Computed values

zinc-blende boron nitride, vacancy–vacancy complex (V_{N}–V_{B}), charge +2, spin 1, about C3v symmetry, nucleus: B with 4 N at 1.56 to 1.57 Å, 2.9 Å from the atom with the most spin, mean of 3 alike
functional: HSE06
remark: in a test radical the isotropic part was over 25% off the all-electron value
isotropic hyperfine parameter a for ¹¹B: -1.01 MHz
A_dip(¹¹B) (A∥ = A_iso + 2A_dip): 0.38 MHz

HfSiO4 in I41/amd, interstitial H, in its lowest form at each charge
functional: DD-r²SCAN
remark: not checked against measurements
relaxation volume (charge state +1, electron reservoir at the VBM): 1.8 Å³
relaxation volume for q = +1, EF at the CBM: 5.7 Å³
formation energy shift per percent of tensile biaxial (001) strain, q = +1, at EF = EV: -42 meV/%
strain sensitivity of the defect formation energy under [100] uniaxial tensile stress, signed minimum over orientations (q = +1, Fermi level at VBM): -53 meV/%
maximum strain derivative of the defect formation energy over orientations, uniaxial tension along [100], charge state +1, Fermi level at the VBM: 13 meV/%